DFT results

one Sb atom on free-standing monolayer 1H-MoS2 with Nb in place of one Mo, at the transition state for passing through / r2SCAN+rVV10 / distance of the atom from the monolayer mid-plane 0.85 angstrom / Bader effective charge of Sb, positive for electron loss 0.79 e / Hirshfeld-partitioned spin magnetization on Sb 0.00 μB / total magnetic moment 0 μB / shortest Sb–S distance d_min 2.30 angstrom / shortest Sb–Mo distance d_min 2.49 angstrom
one Ti atom on free-standing monolayer h-BN with a single B vacancy, at 2% biaxial tension, at the transition state for passing through / r2SCAN+rVV10 / distance of the atom from the monolayer mid-plane 0.05 angstrom / Bader effective charge of Ti, positive for electron loss 1.68 e / Hirshfeld-partitioned spin magnetization on Ti 0.88 μB / total magnetic moment 1 μB / shortest Ti–N distance d_min 1.82 angstrom / distortion energy of the sheet 0.83 eV
freestanding single-vacancy graphene (one C removed) with one N atom on it, at the landing position / r2SCAN+rVV10 / guest–midplane distance 0.00 angstrom / Bader net charge Q_N -1.32 e / magnetic moment in the PAW sphere of N 0.00 μB / shortest guest–sheet N–C distance 1.41 angstrom / largest sheet-atom displacement 0.20 angstrom / total spin magnetic moment 0.00 μB
one Cr atom on free-standing pristine monolayer 1H-WSe2, where it lands / r2SCAN+rVV10 (remark: this method missed its lab check) / distance of the atom from the monolayer mid-plane 3.45 angstrom
single Cu atom on suspended 1H-MoS2 monolayer with a 21.8° 5-7 tilt grain boundary having Mo-Mo bonds, activated state for permeation through the membrane / r2SCAN+rVV10 / distance of the atom from the monolayer mid-plane 0.00 angstrom / Bader effective charge of Cu, positive for electron loss 0.03 e / Hirshfeld-partitioned spin magnetization on Cu 0.16 μB / total magnetic moment 1 μB / shortest Cu–S distance d_min 2.28 angstrom / shortest Cu–Mo distance d_min 2.40 angstrom
one Ta atom on free-standing monolayer 1H-WS2 with two neighbouring empty S columns, at the transition state for passing through / r2SCAN+rVV10 / distance of the atom from the monolayer mid-plane 0.47 angstrom / Bader effective charge of Ta, positive for electron loss 0.85 e / Hirshfeld-partitioned spin magnetization on Ta 0.31 μB / total magnetic moment 1 μB / shortest Ta–W distance d_min 2.46 angstrom / shortest Ta–S distance d_min 2.48 angstrom
single Pt atom on unsupported pristine trigonal-prismatic (1H) monolayer MoS2 at 2% equibiaxial tensile strain, relaxed adsorption geometry / r2SCAN+rVV10 (remark: this method missed its lab check) / distance of the atom from the monolayer mid-plane 2.67 angstrom
one Ne atom on free-standing pristine monolayer 1H-MoS2, at the transition state for passing through / r2SCAN+rVV10 / guest–midplane distance 0.53 angstrom / Bader net charge Q_Ne -0.11 e / shortest guest–sheet Ne–Mo distance 2.15 angstrom / enlargement of the opening, measured as the mean in-plane movement of the guest's nearest neighbours away from it 0.25 angstrom / largest sheet-atom displacement 0.31 angstrom / strain energy of the sheet 2.57 eV
one cesium atom on an unsupported, defect-free hexagonal bilayer of SiO2, activated state for permeation through the membrane / r2SCAN+rVV10 / distance of the atom from the monolayer mid-plane 1.91 angstrom / Bader effective charge of Cs, positive for electron loss 0.80 e / Hirshfeld-partitioned spin magnetization on Cs 0.06 μB / total magnetic moment 1 μB / shortest Cs–O distance d_min 2.73 angstrom / shortest Cs–Si distance d_min 3.14 angstrom
free-standing defect-free h-BN monolayer with one Ag adatom, at 6% biaxial tensile strain, relaxed adsorption geometry / r2SCAN+rVV10 (remark: this method missed its lab check) / distance of the atom from the monolayer mid-plane 2.58 angstrom
one vanadium atom on an unsupported, defect-free monolayer of 1H-WS2, activated state for permeation through the membrane / r2SCAN+rVV10 / distance of the atom from the monolayer mid-plane 0.57 angstrom / Bader effective charge of V, positive for electron loss 1.14 e / Hirshfeld-partitioned spin magnetization on V 0.36 μB / total magnetic moment 1 μB / shortest V–S distance d_min 2.21 angstrom / shortest V–W distance d_min 2.29 angstrom
one lead atom on free-standing monolayer 1H-MoS2 with one molybdenum vacancy, activated state for permeation through the membrane / r2SCAN+rVV10 / distance of the atom from the monolayer mid-plane 1.63 angstrom / Bader effective charge of Pb, positive for electron loss 1.09 e / Hirshfeld-partitioned spin magnetization on Pb 0.04 μB / total magnetic moment 2 μB / shortest Pb–S distance d_min 2.49 angstrom / distortion energy of the sheet 1.87 eV